Simulation summary

When SrBe2P2 (P-3m1) is calculated with LAK, the total magnetic moment per atom is 0.00 Bohr magnetons per atom.

We ran DFT-HSE06 on CaSnF6 (Fm-3m) and found that its computed band-gap energy is 8.14 eV.

When hexagonal lanthanum oxide (P-3m1) is calculated with SCAN, the ρ_calc is 6.64 g/cm3. Experimentally, it has a density of 6500 kg/m³.

We ran DFT-r2SCAN on aeschynite-type YCrWO6 and found that its largest atomic magnetic moment is 2.35 μB, its net magnetization is 0.00 T and its energy change from FM to the most stable non-FM ordering is -7 meV per magnetic atom.